TASK on r²SCAN+rVV10 geometries gives a wurtzite Al0.67Sc0.33N(0001) thin-film capacitor with its top and bottom Pt(111) electrodes shorted together (8 cation planes thick, ordered alloy with zigzag chains of the rarer cation, fcc Pt strained to fit the film, abrupt single-domain model, with Al in place of all the outermost cations at its top interface, at the bottom electrode) (remark: the same calculation in r2SCAN+rVV10 missed its lab check; includes any change in the interface's bonding) a ΔΦ_B for electrons (P away from electrode − P toward electrode) of -0.47 eV.
LDA on r²SCAN+rVV10 geometries gives a ferroelectric o-phase (Pca21) Hf0.5Zr0.5O2 (001) layer between two grounded Ti-terminated TiN (111) contacts (8 cation planes thick, ordered alloy, rock-salt TiN strained to fit the film, abrupt single-domain model, polarization counted from cubic fluorite, with 1/2 F added for each outermost cation at its top interface, at the top electrode) (remark: the same calculation in r2SCAN+rVV10 missed its lab check; sensitive to spin; includes any change in the interface's bonding) a ΔΦ_B for electrons (P away from electrode − P toward electrode) of -0.16 eV.
PBEsol on r²SCAN+rVV10 geometries gives a ferroelectric Pca2_1 HfO2(001) film sandwiched between Au(111) electrodes under short-circuit conditions (sharp-interface monodomain model, 8 cation planes, fcc Au strained to the film's in-plane cell, cubic fluorite reference for P) (remark: the same calculation in r2SCAN+rVV10 missed its lab check; an electrode reconstructed; includes any change in the interface's bonding) a ΔΦ_B for electrons (P away from electrode − P toward electrode) of 0.00 eV.
PBEsol with a finer k-mesh on r²SCAN+rVV10 geometries gives a shorted capacitor of wurtzite AlN (0001) between Ti-ended TiN(111) electrodes (8 cation planes thick, rock-salt TiN strained to fit the film, abrupt single-domain model) (remark: the same calculation in r2SCAN+rVV10 missed its lab check; sensitive to spin; includes any change in the interface's bonding) a ΔΦ_B for electrons (P away from electrode − P toward electrode) of -0.28 eV.